Calculations on NaBeSb in P6_3/mmc, no. 194 (under biaxial strain of -2.4% in the (0001) plane) with r2SCAN yield a lowest zone-center optical phonon frequency (negative if imaginary) of 50.54 cm-1.
With SevenNet-0 (machine-learned potential), we obtain for Zn2InAl3O8 in Cm, no. 8 a lowest zone-center optical phonon frequency (negative if imaginary) of 94.21 cm-1.
Calculations on indium monotelluride in P6_3/mmc, no. 194 (under biaxial strain of -3.6% in the (0001) plane) with PBE+D3(BJ) yield a lowest zone-center optical phonon frequency (negative if imaginary) of 17.69 cm-1.
With LDA, we obtain for cubic lanthanum aluminate (under uniaxial strain of -4.5% in the [111] direction, other dimensions fixed) a lowest zone-center optical phonon frequency (negative if imaginary) of 176.8 cm-1.
With SevenNet-0 (machine-learned potential), we obtain for FeSbI in Pmn2_1, no. 31 (remark: doubtful: it relaxed to a cell whose proportions differ from the given one's by over 8%) a lowest zone-center optical phonon frequency (negative if imaginary) of 72.33 cm-1.
Calculations on MgCd2Te3 in Imm2, no. 44 with PBEsol yield a lowest zone-center optical phonon frequency (negative if imaginary) of 33.10 cm-1.
Calculations on Ir2CoNiSi4 in Pm, no. 6 with MACE-MPA-0 (machine-learned potential) yield a lowest zone-center optical phonon frequency (negative if imaginary) of 90.94 cm-1.
With PBEsol, we obtain for rock-salt strontium selenide in Fm-3m, no. 225 (-1.2% axial strain in the [001] direction) a lowest zone-center optical phonon frequency (negative if imaginary) of 134.2 cm-1, an average electronic part of the relative permittivity of 5.427, a zero-frequency electronic refractive index (directional average) of 2.330 and an extraordinary minus ordinary refractive index of 0.007. Experimentally, unstrained SrSe (Fm-3m) has a refractive index of 2.22 (at 589 nm). Experimentally, unstrained SrSe (rock-salt, Fm-3m) has an electronic permittivity of 4.9.
With PBE, we obtain for a two-dimensional (2D) nanosheet of germanium monosulfide (biaxial in-plane strain ε = +0.5%) a lowest zone-center optical phonon frequency (negative if imaginary) of 87.64 cm-1.
With PBEsol, we obtain for SnGeSe2 in R-3m, no. 166 (+2.4% axial strain in the [11-20] direction) a lowest zone-center optical phonon frequency (negative if imaginary) of -66.59 cm-1.
Calculations on InGa3AlN5 in R3m, no. 160 with PET-OMat-S (machine-learned potential) yield a lowest zone-center optical phonon frequency (negative if imaginary) of 71.00 cm-1.
With SevenNet-l3i5 (machine-learned potential), we obtain for a two-dimensional (2D) nanosheet of Ge2NCl a lowest zone-center optical phonon frequency (negative if imaginary) of -100.2 cm-1.
With PBEsol, we obtain for a two-dimensional (2D) nanosheet of SnSeTe a lowest zone-center optical phonon frequency (negative if imaginary) of -57.19 cm-1.
With PET-OMat-S (machine-learned potential), we obtain for Li4AgCuBi2 in R3m, no. 160 a lowest zone-center optical phonon frequency (negative if imaginary) of 31.99 cm-1.
Calculations on CuAu-ordered Ga2AsP with r2SCAN yield a lowest zone-center optical phonon frequency (negative if imaginary) of 94.88 cm-1, an average electronic part of the relative permittivity of 10.33 and a zero-frequency electronic refractive index (directional average) of 3.214.
With MACE-MPA-0 (machine-learned potential), we obtain for TiTaSi2 in Pmm2 a lowest zone-center optical phonon frequency (negative if imaginary) of 44.57 cm-1.
Calculations on Cd3SSe2 in P-3m1, no. 164 with CHGNet 0.3.0 (machine-learned potential) yield a lowest zone-center optical phonon frequency (negative if imaginary) of -109.8 cm-1.
Calculations on CoZnO2 in P-6m2, no. 187 with MACE-MPA-0 (machine-learned potential) yield a lowest zone-center optical phonon frequency (negative if imaginary) of -159.8 cm-1.
With SevenNet-0 (machine-learned potential), we obtain for Sn2HfZrO6 in R3m a lowest zone-center optical phonon frequency (negative if imaginary) of 46.40 cm-1.
Calculations on niobium arsenide in I4_1md, no. 109 with SevenNet-0 (machine-learned potential) yield a lowest zone-center optical phonon frequency (negative if imaginary) of 107.3 cm-1.
Calculations on Sc2InAlN4 in P2/m, no. 10 ((001) biaxial strain, ε_∥ = -1.5%, ε_⊥ = 0) with LDA yield a lowest zone-center optical phonon frequency (negative if imaginary) of 163.7 cm-1, an average electronic part of the relative permittivity of 8.371 and a zero-frequency electronic refractive index (directional average) of 2.893.
With PBE, we obtain for cuprite cuprous oxide (under biaxial strain of +1.5% in the (001) plane) a lowest zone-center optical phonon frequency (negative if imaginary) of 71.52 cm-1.
With PBEsol, we obtain for rutile tin dioxide in P4_2/mnm, no. 136 (under uniaxial strain of +1.5% in the [100] direction, other dimensions fixed) (remark: doubtful) a lowest zone-center optical phonon frequency (negative if imaginary) of 115.0 cm-1.
With r2SCAN, we obtain for InNa3S2 in Pmmm, no. 47 a lowest zone-center optical phonon frequency (negative if imaginary) of -181.7 cm-1.